Calculated properties

Compound; Space group; Case; Theory; Remark; Result; lab value
orthorhombic In3P2As; Pmm2, #25; -; DFT-PBEsol; -; K_0 63 GPa; -
tetragonal HfZr2Au; P4/mmm, #123; -; BEEF-vdW; -; ΔE_f -0.3 eV atom⁻¹; -
tetragonal ordered Si0.125Ge0.875; P-4m2, #115; -; r²SCAN+SOC; -; ΔE_f 0.0 eV atom⁻¹; -
monoclinic ordered W0.5Mo0.5Si; P21/m, #11; -; PET-OMat-S (machine-learned potential); without LO-TO splitting; maximum zone-center phonon frequency (no LO-TO splitting) 457 cm⁻¹; -
triclinic Mg2Zn3CdO6; P1, #1; -; MACE-MPA-0+D3(BJ) (machine-learned potential); -; "aggregate shear-wave velocity V_S 2.701 km/s; θ_D^el 388.6 K"; -
monoclinic In2AlAs3; Cm, #8; -; DFT (LDA); -; density of states N(E) averaged over approximately E_F ± 0.2 eV 0.394 states/eV per atom; -
orthorhombic TiV6Ga; Amm2, #38; cell parameters taken from TiNb6Ga; r²SCAN+SOC; -; density of states N(E) averaged over approximately E_F ± 0.2 eV 1.424 states/eV per atom; -
cubic HfRhCo4; F-43m, #216; -; MACE-MPA-0 (machine-learned potential); -; "polycrystalline shear modulus in the Voigt-Reuss-Hill approximation 80.57 GPa; E_Hill 212.4 GPa; C11 298.3 GPa; C12 142.7 GPa; C44 82.47 GPa; Poisson's ratio (Hill) 0.318"; -
tetragonal Fe2GeS4; I-42m, #121; -; DFT-PBEsol; without LO-TO splitting; maximum zone-center phonon frequency (no LO-TO splitting) 371 cm⁻¹; -
Zn5SSe4; R3m; -; hybrid DFT (HSE06); -; ΔE_f -0.9 eV atom⁻¹; -
chalcopyrite CuInSe2; -; -; hybrid DFT (HSE06); -; calculated VBM–CBM gap 0.8 eV; band gap 1.0 eV (chalcopyrite, direct)
orthorhombic Ta2NbWRu2; Cmmm, #65; +3% [001] uniaxial strain, lateral dimensions fixed; r²SCAN+SOC; -; density of states N(E) averaged over approximately E_F ± 0.2 eV 0.634 states/eV per atom; -
tetragonal YLuV2Se8; I-4, #82; under biaxial strain of +1.5% in the (001) plane, other dimensions fixed; BLYP; -; "E_strained − E_unstrained 4.457 meV atom⁻¹; half-trace of the in-plane stress tensor (compression negative) 1.752 GPa"; -
orthorhombic ordered AuGa0.5Al0.5O2; Pnnm, #58; -; PET-OMAD-S (machine-learned potential); -; K_0 174 GPa; -
rhombohedral MgY2GeO6; R-3, #148; -; BLYP; -; volume per atom 12 Å^3/atom; -
tetragonal Ag3CuAl4; P4/mmm, #123; -; r²SCAN+rVV10; -; volume per atom 16 Å^3/atom; -